Compound  Symmetry  Method  Calculated bandgap [eV]
Fe4Nb4Si7  I4/mmm  DFT-HSE06  0.00
C5H9O4PS  Pna2_1  DFT-HSE06  6.76